Calculated properties

crystal & symmetry & theory & remark & enthalpy of mixing ΔH_mix from the P-42m end members SnGeSi6 and SnGePb6 [meV/atom] \\
\hline
SnGePb5Si & P222 & WC & doubtful: it includes the strain energy of another functional's geometry & 90.22 \\